We ran SCAN on Ba2ZrTiO6 (Fm-3m) and found that its electron band mass is 0.67 m₀. When a freestanding sheet of VSeTe is calculated with PBE (remark: doubtful: the gap is so narrow that the bands may be inverted), the electron band mass is 0.26 m₀. When a freestanding sheet of Pt2ZrTiS8 is calculated with PBEsol (remark: doubtful), the electron band mass is 0.45 m₀. When ZnSiO3 (Ibam, #72) (ε = +2.4% along [001], all other strain components zero) is calculated with PBE, the electron band mass is 0.44 m₀.